Compound; Symmetry; Case; Functional; Remark; Result
Sr3In4Ge2; C2/m; -; WC; doubtful: it includes the strain energy of another functional's geometry; formation energy per atom -0.54 eV per atom
Al2Pd4Mg3; P-3m1; (11-20) facet, 8.7 Å thick; HSE06 hybrid DFT; doubtful; density of states within about 0.2 eV of the Fermi energy 0.385 states/eV per atom
Pd2CaGeSi; I4mm; -; DFT (PBEsol); -; density of states within about 0.4 eV of the Fermi energy 0.516 states/eV per atom
purple plague (Al2Au); -; Ge-for-Au substitution, 1 of 8 replaced; MVS; -; density of states within about 0.4 eV of the Fermi energy 0.216 states/eV per atom